DFT results

At the DFT-PBEsol level, TiSi3C4 (#38) (uniaxially strained by +1.5% along [010]) shows an energy relative to the unstrained cell of 2.105 meV/atom and a uniaxial stress, positive in tension of 4.202 GPa.

At the DFT-r2SCAN level, the yttrium gold silicide Y2Au3Si (#166) shows a formation energy of -0.62 eV per atom.

At the SevenNet-l3i5 (machine-learned potential) level, Ag4SiGeS6 (#8) shows a highest zone-centre vibration of the computed cell of 526.1 cm⁻¹.

At the DFT-r2SCAN level, the niobium titanium carbide NbTiC (#59) shows a density of states within about 0.2 eV of the Fermi level of 0.575 states/eV per atom, a Drude plasma energy (mean over directions) of 4.250 eV and a resistivity times mean free path, ρλ (mean over directions) of 11.28 10⁻¹⁶ Ω m².